formula	space group	system	theory	remark	result	measured
CuMnGaSe3	Cm	-	HSE06 hybrid DFT	-	theoretical energy band gap 1.43 eV	-
ZnSiAs2	I-42d	temperature: 300	Boltzmann equation in PET-MAD, on a structure that the potential relaxed and DFT didn't	-	direction-averaged lattice thermal conductivity at room temperature from the phonon BTE with a machine-learning interatomic potential 24.47 W m⁻¹ K⁻¹; MLIP-BTE lattice thermal conductivity κL in the best-conducting direction at room temperature 25.20 W m⁻¹ K⁻¹; LTC in the most thermally resistive direction at room temperature from the phonon Boltzmann equation with MLIP force constants 23.02 W m⁻¹ K⁻¹; highest-to-lowest directional ratio of lattice thermal conductivity κl at room temperature obtained by solving the BTE with a machine learning potential (MLP) 1.09; mean lattice contribution to the thermal conductivity at room temperature with all elements monoisotopic (Boltzmann equation, machine-learnt potential) 25.49 W m⁻¹ K⁻¹; average phonon broadening relative to mode frequency at room temperature from the BTE with a machine-learning force field 0.47 %	thermal conductivity = 14 W/(m K) (298 K)
LiNbO3-type zinc metastannate	#161	-	evGW0 from r2SCAN	-	minimum direct band gap (evGW0) 3.92 eV	band gap = 3.4 eV
CdMgTeS	#156	-	r2SCAN+rVV10	-	density 4.33 g cm⁻³; E_hull (compound itself excluded from the hull) 149 meV/atom; cohesion energy 3.14 eV per atom	-
CuIrLa	#62	-	r2SCAN meta-GGA	-	K0 109 GPa	-
VNbP(001)	#62	-	r2SCAN meta-GGA	-	E_vac − EF 4.23 eV	-
germanium selenide	#160	-	r2SCAN meta-GGA	-	density 5.28 g cm⁻³; E_hull (compound itself excluded from the hull) 68 meV/atom; cohesion energy 3.37 eV per atom	GeSe (Pnma): cohesive energy = 3.33 eV per atom (heats of formation); GeSe (orthorhombic, Pnma): density = 5.52 g/cm³
IrMn8	#139	-	r2SCAN meta-GGA	-	magnetization M 0.00 Bohr magnetons per atom	-
Ni4GaGe3	Pmc21	-	G0W0 from r2SCAN	-	G0W0 electron lifetime at 2 eV 9.2 fs; electron IMFP at 2 eV (G0W0) 5.6 nm; electron IMFP at 5 eV (G0W0) 1.6 nm; τh at 2 eV (G₀W₀) 5.5 fs; G0W0 hole inelastic mean free path at 2 eV 0.5 nm	-
KDyS2	R-3m	-	r2SCAN meta-GGA	4f moments left out	magnetization M 0.00 Bohr magnetons per atom	-
LaAsO4	I41/amd	-	r2SCAN+rVV10	-	average volume per atom 14.8 Å3/atom	-
AlCuPt2	#123	-	r2SCAN meta-GGA	-	density 14.53 g cm⁻³; E_hull (compound itself excluded from the hull) 13 meV/atom; cohesion energy 5.45 eV per atom; D(EF) 0.19 per eV per atom	-
V3SiC	#63	-	r2SCAN meta-GGA	-	line resistivity at 8 nm linewidth and 300 K (square cross-section, r2SCAN with any spin-orbit coupling correction) 33.7 μΩ·cm; electron transport relaxation time τtr at room temperature (Drude model, r2SCAN, incl. any SOC correction) 10.2 fs; r2SCAN Ziman electron-phonon resistivity at 77 K, SOC-corrected where applicable 4.05 μΩ·cm; plasma frequency (r2SCAN, with any SOC correction) 3.12 eV; phonon-limited TCR at room temperature (r2SCAN, including any SOC correction) 0.422 % per K; resistivity anisotropy ρ_max/ρ_min (r2SCAN, with any spin-orbit correction) 2.90	-
SnZrTe4	#36	-	r2SCAN's bands fitted to HSE06's (with spin-orbit coupling)	-	HSE06+SOC band gap of the bands used 0.31 eV	-
RuMgLaBaO6	#82	-	Meep, on r2SCAN with the gap of HSE06	-	wire-grid polarisation extinction ratio for 365 nm light 4.0 dB; TM transmittance of the wire-grid polarizer at 365 nm 86 %	-
Sn2Mg2AsP3(100)	#5	-	r2SCAN+rVV10	may be polar	surface energy σ 1.07 J/m2	-
CdI2-type nickel dioxide	-	-	Meep, on r2SCAN+U+rVV10 with the gap of HSE06	-	wire-grid polarisation extinction ratio for 193 nm light 11.4 dB; TM transmittance of the wire-grid polarizer at 193 nm 23 %	-
SrWN3	P1	(01-1) surface	r2SCAN meta-GGA	may be polar	surface energy σ 1.25 J/m2	-
perovskite RuPbO3(001)	#62	-	r2SCAN meta-GGA	-	surface energy σ 0.90 J/m2	-
Ga2Ru	#70	-	HSE06 hybrid DFT	-	theoretical smallest direct band-gap energy Eg,dir 1.50 eV; theoretical SOC-corrected band gap 0.58 eV	optical gap = 0.85 eV (298 K)
germanium disulfide	#227	temperature: 300, mass of: Ge, mass: 118.7	Boltzmann equation in r2SCAN, with Ge's mass set to 118.7	-	coherence fraction κC/(κP + κC) at room temperature from r2SCAN BTE calculations with one element's mass modified 7.19 %; r2SCAN BTE 4ph share of heat-carrying phonon scattering at room temperature with mass substitution on one element 3.7 %; mean free path above which phonons carry half of the heat at room temperature (Boltzmann transport equation, r²SCAN, altered mass for one element) 86.2 nm; lattice thermal conductivity along the a axis at room temperature from the Boltzmann transport equation in r2SCAN with the atomic mass of one element changed 4.75 W m⁻¹ K⁻¹; b-axis lattice thermal conductivity at room temperature (BTE, r2SCAN) with the atomic mass of one element changed 4.75 W m⁻¹ K⁻¹; κph ∥ c (300 K, phonon BTE, DFT-r2SCAN, modified mass for one element) 4.75 W m⁻¹ K⁻¹	-
franklinite (zinc ferrite)	-	-	HSE06 with independent particles, at long wavelengths	-	static birefringence Δn (HSE06, IPA) 0.000; static refractive index (HSE06, independent-particle approximation) 2.06	refractive index = 2.36 (franklinite, at 671 nm, approximate, Li light, natural mineral)
mullite-type Mn2PrO5	-	-	r2SCAN+U	4f moments left out	maximum local magnetic moment 3.28 Bohr magnetons; volume magnetization μ0M 0.00 T; energy gain of the FM state over the most stable alternative spin configuration -3 meV per magnetic atom	-
Ni2Te3O8	C2/c	-	Boltzmann equation in r2SCAN+U	-	κC/(κP + κC) at room temperature (r2SCAN+U phonon BTE) 10.07 %; mode-averaged phonon linewidth normalized by frequency at room temperature in r2SCAN with a Hubbard U correction 2.2 %	-
NiBiIO6	#163	-	r2SCAN+U	-	ΔHf -0.94 eV per atom	-
CaY2O2	I4/mmm	-	r2SCAN+rVV10, for the best-conducting or the mean polarisation	-	lowest plasmon energy ħω_p (highest-conductivity or averaged polarization) 2.71 eV	-
TiZr3O8	#215	-	r2SCAN meta-GGA	-	density 5.70 g cm⁻³; E_hull (compound itself excluded from the hull) 18 meV/atom; cohesion energy 7.33 eV per atom	-
iron(III) niobate	#12	-	r2SCAN with the gap of HSE06, with independent particles	-	film extinction coefficient at 365 nm 0.00; film n at 365 nm 2.44	-
Ga6Ca5O14	#36	-	HSE06 hybrid DFT	-	theoretical smallest direct band-gap energy Eg,dir 4.90 eV; density 4.10 g cm⁻³; E_hull (compound itself excluded from the hull) -2 meV/atom	-
MoWNb(010)	#42	-	r2SCAN meta-GGA	-	surface energy σ 2.95 J/m2	-
AlInN2	#33	-	HSE06 hybrid DFT	-	theoretical energy band gap 2.78 eV	Al0.5In0.5N (alloy, wurtzite, P63mc): optical gap = 2.56 eV (film, sputtered on sapphire, degenerate n-type 10^20-10^21 cm-3, Burstein-Moss shifted)
Y2GeO2	#139	-	r2SCAN+rVV10	-	average volume per atom 18.7 Å3/atom	-